Simulation summary

| Crystal | System | Method | Result |
|---|---|---|---|
| the third transition state in the aqueous cleavage of the Si-Si bond of SiH(OH)2-SiH3 (a cluster model of silicon) by OH⁻ | 3 further explicit waters, etchant at 1 mol/L, associative path; at this point: H transfer | B3LYP-D4/C-PCM | Si–Si distance to the leaving group 4.071 Å; absolute value of the imaginary frequency 1099 1/cm |
| the intermediate in the aqueous oxidation of the Si-Si bond of SiH(OSiH3)2-SiH3 (a cluster model of silicon's native oxide) by H2O2 | 3 further explicit waters, etchant at 1 mol/L, multistep oxidation; at this point: adduct | B3LYP-D4/C-PCM | Si–Si distance to the leaving group 2.359 Å |